DFT results

## β-rhenium dioxide
r2SCAN shifted to the HSE06 gap results
refractive index along the a axis at 589 nm: 1.98
real part of the refractive index for E ∥ b at 589 nm: 2.74
c-axis refractive index at 589 nm: 3.07

## rhombohedral HgTl₂Te (space group R3̄m, No. 166)
r2SCAN+rVV10 shifted to the HSE06 gap results
n⊥c (λ = 589 nm): 5.95
c-axis refractive index at 589 nm: 4.94